DFT results

SnInPd2Ba in P4/nmm, (103) surface; DFT (r2SCAN); surface formation energy 0.71 J/m^2